Simulation summary

A 2D form of AgC4N3 (silver tricyanomethanide) [Ima2] (layer count 1) was studied in LDA, where its ionization energy equals 6.11 eV.
AmP (americium phosphide) [Fm-3m] was studied in SCAN+rVV10, where its density of states N(E) averaged over approximately EF ± 0.2 eV equals 1.596 states/eV per atom, its average vF equals 1.521 10⁵ m/s, its spin polarization P close to the Fermi level equals 99.99 % and its maximum spin magnetic moment on a single atom equals 6.195 μB.
A neutral interstitial krypton atom in Sn2GeTe4 [P-1] (35-atom cell, chemical potentials of the pure elements) was studied in PBEsol, where its ΔEf equals 2.24 eV.
Within r2SCAN+rVV10, a neutral Ag-on-Cu antisite (site 2 of 2) in AgCu2I4 [I-4] (35-atom cell) is found to have a density of states N(E) averaged over approximately EF ± 0.4 eV of 0.698 states/eV per atom.